Computed values

We ran r2SCAN on BeCd₄S₂Se₃ [Imm2, orthorhombic] and found that its static permittivity is 10.4.
When BaSr3O4 [Pm-3m] (at 2 GPa) is calculated with MS-B86bl, the volume is 18.4 Å³ per atom.